Calculated properties

* tetragonal CoNiSnSi (space group P4mm, no. 99), ε_biax = -1% in the (001) plane: DFT-PBE (remark: doubtful) mean density of states in a window of roughly ±0.2 eV centred on EF 0.641 states/eV per atom
* orthorhombic MnFePtNi (space group Pmmm, no. 47), ε_biax = +2.4% in the (010) plane: WC mean density of states in a window of roughly ±0.2 eV centred on EF 1.094 states/eV per atom, mean Fermi velocity ⟨vF⟩ 2.921 10⁵ m/s, spin polarization P close to the Fermi level -36.98 %, maximum spin magnetic moment on a single atom 3.261 Bohr magnetons
* beta′-AgZn (space group Pm-3m), +2.25% uniaxial strain along [110], other dimensions held: DFT-PBEsol mean density of states in a window of roughly ±0.2 eV centred on EF 0.245 states/eV per atom, mean Fermi velocity ⟨vF⟩ 14.10 10⁵ m/s
* monoclinic RuCo (space group Pm, no. 6), ε_biax = +0.75% in the (001) plane: DFT (LDA) mean density of states in a window of roughly ±0.2 eV centred on EF 1.415 states/eV per atom, spin polarization P close to the Fermi level -4.21 %, maximum spin magnetic moment on a single atom 1.189 Bohr magnetons
* CoPt3Ge4 (space group Pm): DFT-PBE mean density of states in a window of roughly ±0.2 eV centred on EF 0.366 states/eV per atom
* ZrSnTe4, 2D slab: DFT (LDA) mean density of states in a window of roughly ±0.2 eV centred on EF 0.349 states/eV per atom, mean 2D Young's modulus 28.85 N/m
* TiTaNbC3 (space group P3m1): DFT-r2SCAN mean density of states in a window of roughly ±0.2 eV centred on EF 0.299 states/eV per atom
* orthorhombic InGaNAs (space group Pmm2, no. 25): DFT-PBE mean density of states in a window of roughly ±0.2 eV centred on EF 0.242 states/eV per atom, mean Fermi velocity ⟨vF⟩ 5.182 10⁵ m/s
* famatinite-type Cu3AsSe4, [001] axis strained by +1.5%, remaining dimensions unchanged: DFT-PBE mean density of states in a window of roughly ±0.2 eV centred on EF 0.370 states/eV per atom
* rhombohedral MnRu3 (space group R-3m, no. 166): DFT-r2SCAN (remark: not the ground state) mean density of states in a window of roughly ±0.2 eV centred on EF 1.048 states/eV per atom, mean Fermi velocity ⟨vF⟩ 4.257 10⁵ m/s, spin polarization P close to the Fermi level 30.82 %, maximum spin magnetic moment on a single atom 3.523 Bohr magnetons
* monoclinic W3Ta5 (space group P2/m, no. 10), constrained to the W3Mo5 lattice: SCAN mean density of states in a window of roughly ±0.2 eV centred on EF 0.710 states/eV per atom
* L10 TiGa: WC mean density of states in a window of roughly ±0.2 eV centred on EF 0.733 states/eV per atom, mean Fermi velocity ⟨vF⟩ 4.146 10⁵ m/s